Simulation summary

- Ti3NbB4 (Pm, No. 6), neutral V_B defect (site 1 of 4), biaxial ε_∥ = -2.4%, (010) plane in the ordered lattice's basis, cell size 32 atoms: PBEsol N(E) within ~0.4 eV of E_F 0.521 states/eV per atom
- Ta3Nb4VC8 (Cm, No. 8): PBE N(E) within ~0.4 eV of E_F 0.731 states/eV per atom